Simulation summary

HSE06 run on 4H-SiC (space group P63mc, no. 186), nitrogen–nitrogen defect pair (N_i–N_i), 4H polytype, charge -1, spin 1/2, about C1 symmetry, nucleus: N with 1 C at 1.38 Å and 3 Si at 1.80 to 2.01 Å, part of the defect and with the most spin (remark: this charge is never the stable one) finished: principal ¹⁴N hyperfine value (smallest in size) = -8.09 MHz, principal ¹⁴N hyperfine value (middle in size) = -8.81 MHz, principal ¹⁴N hyperfine value (largest in size) = 58.5 MHz, core-polarization part of the isotropic ¹⁴N hyperfine coupling = -22.5 MHz
r2SCAN ΔSCF on r2SCAN+rVV10 geometries run on bare GaAs (110) substrate, C atom (bonded to O and 2 C; one of 2 alike) of intact adsorbed acetylacetone (enol), θ = 0.74 nm⁻² (remark: its lab check passed, but had no case like this; less sure, as electrons probably drifted into a level that the hole pulls down) finished: core-level C 1s binding energy (from the vacuum level of the adsorbate-free surface, calibrated to one measured line) = 291.89 eV
PBEsol run on a 6-atom Au cluster on bare β-Mo2N(001), lowest form found, unreacted with the surface (remark: the same calculation in r2SCAN+rVV10 missed its lab check; the flat form isn't level) finished: binding energy per atom against isolated adatoms (positive if bound) = -0.09 eV, energy to detach one atom as an isolated adatom = -0.65 eV, energy per atom relative to the bulk metal = -0.15 eV, binding energy per atom against free atoms (positive if bound) = 3.88 eV, energy to split into adsorbed clusters of 4 and 2 atoms = 1.63 eV, energy to split into adsorbed clusters of 3 and 3 atoms = 0.65 eV
optB86b-vdW on r2SCAN geometries run on HfN (space group Fm-3m), Li migration by the interstitial mechanism (remark: not checked against measurements) finished: migration barrier (in all three dimensions) = 1.56 eV, solution energy at the highest saddle (against bulk Li) = 6.10 eV
ωB97M-V/SMD//B3LYP-D4 with no outer waters run on aqueous conversion of [CuO(H2O)4]⁺ (square pyramidal, triplet) to [Cu(OH)2(H2O)2]⁺ (square planar, singlet), balanced with H2O(l) (remark: not checked against measurements) finished: standard Gibbs energy change at 25 °C = 29.6 kJ/mol
transition-state theory on ωB97M-V//r2SCAN+rVV10 run on otherwise H-covered Si(001)-2×1, reaction CH3* + H* → CH4(g) (recombinative desorption) at neighbouring atoms of two dimers in one row (Si-CH3 and Si-H), 2.36 nm² cell (remark: r2SCAN+rVV10 missed its lab check on barriers; a state with two lone dangling bonds may have a lower, spin-polarized form) finished: log10 of the rate constant of crossing the barrier in s⁻¹ (400 °C) = -11.9, log10 of the rate constant of crossing the barrier in s⁻¹ (600 °C) = -6.1, log10 of the rate constant of crossing the barrier in s⁻¹ (800 °C) = -2.5, log10 of the rate constant of crossing the barrier in s⁻¹ (1000 °C) = 0.0
r2SCAN on r2SCAN+rVV10 geometries run on α-cristobalite SiO2(101) with 4.9 single silanols per nm², C atom (in C6H6N; bonded to N and 2 C) of the adsorbed product of the step OH* + aniline → NHPh* + H2O, coverage 0.61 per nm² (remark: the product may have lower forms) finished: Bader charge of C (ground state) = 0.40 e, Bader charge of C (with the core hole, counting its charge) = -0.82 e, adsorbate's gain of Bader electrons with the core hole (which overstates the charge transfer) = 0.11
transition-state theory on CCSD(T)//PBE0-D3(BJ) run on gas-phase reaction Al(NMe2)3 + NH3 → Al(NH2)(NMe2)2 + HNMe2 (remark: not checked against measurements; the saddle lies below the separated products; the reactants first form a complex; the barrier from the reactants' complex may be much higher) finished: log10 of the rate per molecule in s⁻¹ under 100 Pa of the co-reactant (200 °C) = 5.0, log10 of the rate per molecule in s⁻¹ under 100 Pa of the co-reactant (300 °C) = 4.6, log10 of the rate per molecule in s⁻¹ under 100 Pa of the co-reactant (400 °C) = 4.4